r²SCAN+rVV10 predicts that the band of the antisymmetric C-H stretch of CH2 bonded to C and N (one mode per cell) at the reacting site after the step O-H* + (O)2Hf(NEtMe)2* → (O)3Hf(NEtMe)* + HNEtMe (earlier: Hf(NEtMe)4 binds at O-H and loses NEtMe as HNEtMe, then the grafted group loses NEtMe as HNEtMe to another O-H) on amorphous SiO₂ slab bearing 4.1 OH per square nanometer of surface (slab model with a cell area of 1.5 nm²) (remark: not checked against measurements; one small patch, and a learned potential made the glass; the product may have lower forms) has an absolute IR intensity A per cell (E-field perpendicular to the surface) of 12 km/mol.